The (110) surface of PtRh₄Mg₅ (space group P4/mmm, tetragonal) (8.7 Å film) was studied in r2SCAN+SOC, where its density of states N(E) averaged over approximately EF ± 0.2 eV equals 0.618 states/eV per atom.
The (100) surface of Ga₂Ni₅Sb (space group I4/mmm, tetragonal) (9.3 Å film) was studied in rev-vdW-DF2 (remark: doubtful: the average over energy may be far from the value at the Fermi level itself, and can even change the other way), where its density of states N(E) averaged over approximately EF ± 0.2 eV equals 0.627 states/eV per atom.
CoAc₄Cl₅ (space group Immm, orthorhombic) was studied in vdW-DF2, where its density of states N(E) averaged over approximately EF ± 0.2 eV equals 0.414 states/eV per atom.
The (100) surface of In₂Ni₂Ca (space group I4/mmm, tetragonal) (4.3 Å film) was studied in DFT-PBEsol, where its density of states N(E) averaged over approximately EF ± 0.2 eV equals 0.717 states/eV per atom.
Within DFT-PBEsol, Ir₃Hf₂Mg (space group P4/mmm, tetragonal) (remark: doubtful) is found to have a density of states N(E) averaged over approximately EF ± 0.2 eV of 0.456 states/eV per atom.
The (110) surface of alpha-FeSi₂ (9.5 Å film) was studied in optB86b-vdW, where its density of states N(E) averaged over approximately EF ± 0.2 eV equals 0.499 states/eV per atom.
The (10-10) surface of BaPd2Ga (space group P63/mmc) (11.4 Å film) was studied in DFT-HSE06, where its density of states N(E) averaged over approximately EF ± 0.2 eV equals 0.557 states/eV per atom.
Within HSE12s, a (100) thin film of AlZn₂Y₂ (about 10 Å thick (on the ordered crystal's own axes)) is found to have a density of states N(E) averaged over approximately EF ± 0.2 eV of 0.802 states/eV per atom.
Within DFT (LDA), the (10-10) surface of heazlewoodite-type Ni₃Se₂ (6.9 Å film) is found to have a density of states N(E) averaged over approximately EF ± 0.2 eV of 0.830 states/eV per atom.
Within DFT-HSE06, the (100) surface of RuCo2CuAl4 (space group I4/mmm) (7.9 Å film) is found to have a density of states N(E) averaged over approximately EF ± 0.2 eV of 0.266 states/eV per atom, a spin polarisation near the Fermi level of -11.39 % and a max. atomic spin moment ms of 1.646 μB.
The (010) surface of Fe₁₁Si (space group Cmmm, orthorhombic) (11.8 Å film) was studied in DFT-HSE06, where its density of states N(E) averaged over approximately EF ± 0.2 eV equals 0.398 states/eV per atom, its spin polarisation near the Fermi level equals -49.61 % and its max. atomic spin moment ms equals 3.143 μB.
The (10-10) surface of Pd₃Ca₂Sb (space group P6₃/mmc, hexagonal) (4.8 Å film) was studied in DFT-r2SCAN, where its density of states N(E) averaged over approximately EF ± 0.2 eV equals 0.626 states/eV per atom.
An isolated sheet of TaZrHf₂Se₈ (space group Pm, monoclinic) (1 layer) was studied in r2SCAN+D3(BJ), where its density of states N(E) averaged over approximately EF ± 0.2 eV equals 0.301 states/eV per atom.
An isolated sheet of Mo₂WNb₂S₁₀ (space group Cm, monoclinic) (1 layer) was studied in r2SCAN+D3(BJ), where its density of states N(E) averaged over approximately EF ± 0.2 eV equals 0.324 states/eV per atom.
RhIrBaB₂ (space group I-4m2, tetragonal) was studied in DFT-r2SCAN, where its density of states N(E) averaged over approximately EF ± 0.2 eV equals 0.224 states/eV per atom.
The (010) surface of Sn₄RhLa₂ (space group Amm2, orthorhombic) (4.6 Å film) was studied in optB88-vdW, where its density of states N(E) averaged over approximately EF ± 0.2 eV equals 0.594 states/eV per atom.
Within DFT-r2SCAN, the (001) surface of In₂PtSc (space group Cmcm, orthorhombic) (11.4 Å film) is found to have a density of states N(E) averaged over approximately EF ± 0.2 eV of 0.552 states/eV per atom.
Within DFT-HSE06, the (010) surface of CuRh₅Y₆ (space group Cmmm, orthorhombic) (7.2 Å film) (remark: doubtful) is found to have a density of states N(E) averaged over approximately EF ± 0.2 eV of 0.530 states/eV per atom.
Within DFT-PBEsol, GaNi₂Ti₂ (space group P4/mbm, tetragonal) is found to have a density of states N(E) averaged over approximately EF ± 0.2 eV of 0.611 states/eV per atom, a Hill shear modulus of 73.26 GPa, a VRH-averaged elastic modulus E of 191.4 GPa, an elastic stiffness coefficient c11 of 249.7 GPa, an elastic stiffness coefficient c12 of 128.3 GPa and an elastic stiffness coefficient c13 of 122.0 GPa.
The (110) surface of Al₅AgNi₄ (space group P4/mmm, tetragonal) (4.1 Å film) was studied in BEEF-vdW (remark: doubtful), where its density of states N(E) averaged over approximately EF ± 0.2 eV equals 0.568 states/eV per atom.
The (101) surface of Sn₄CuTi (space group P4/mcc, tetragonal) (8.4 Å film) was studied in DFT-HSE06, where its density of states N(E) averaged over approximately EF ± 0.2 eV equals 0.468 states/eV per atom.
Within DFT-PBEsol, the (100) surface of VNb₂ZrN₄ (space group Imm2, orthorhombic) (7.4 Å film) is found to have a density of states N(E) averaged over approximately EF ± 0.2 eV of 0.690 states/eV per atom.
Within DFT-PBEsol, a (110) thin film of Ru₃NbTi₂ (about 9 Å thick ({110} on the underlying cubic axes)) is found to have a density of states N(E) averaged over approximately EF ± 0.2 eV of 0.701 states/eV per atom.
A (010) thin film of Pt₂Ti (about 8 Å thick) was studied in WC, where its density of states N(E) averaged over approximately EF ± 0.2 eV equals 1.096 states/eV per atom.